DFT results

With DFT (r2SCAN), we obtain for an O vacancy near the interface of Al2O3 on 4H-SiC(0001) (3.4 Å into the amorphous Al2O3 from interface 1, the Si face, (0001), of 4H-SiC against Al2O3, at a site bonded to 3 Al, Fermi level at the VBM of 4H-SiC, against O2 molecules) (remark: one site in one model; includes a wider rearrangement of the stack; not converged with the cell's size; not checked against measurements) a formation energy (charge +1) of 6.20 eV.
Calculations on TiO₂ in the rutile structure with Er on 2 of the Ti sites and 1 O site left vacant in 16 formula units (lowest-energy configuration found, relaxed to zero stress, space group P1, parent rutile axes with a ≤ b) with DFT (LDA) (remark: the same calculation in PBEsol on the r2SCAN+rVV10 structure missed its lab check; the rutile cell can't hold a distortion that may lower it) yield an optical permittivity along a of 6.40, an optical permittivity along b of 6.32 and an optical permittivity along c of 7.29.
Calculations on yttrium at the gallium position in CuAu-I ordered In₀.₅Ga₀.₅As (P-4m2) (In and Ga in alternate (001) planes (the real alloy is mostly random), charge 0, atom: As with 1 Ga at 2.44 Å, 2 In at 2.61 Å and 1 Y at 2.75 Å, 2.7 Å from the defect) with DFT (r2SCAN) yield a Bader charge of As (ground state) of -0.98 e and a change in the Bader charge of As (from the perfect crystal) of -0.29 e.
Calculations on the gas-phase dissociative electron attachment e⁻ + SnMe2(OMe)2 → SnMe2(OMe) + OCH3⁻ with r2SCAN-D4//ωB97X-D3(BJ) (remark: not checked against measurements) yield a thermochemical threshold energy at 0 K of 1.79 eV.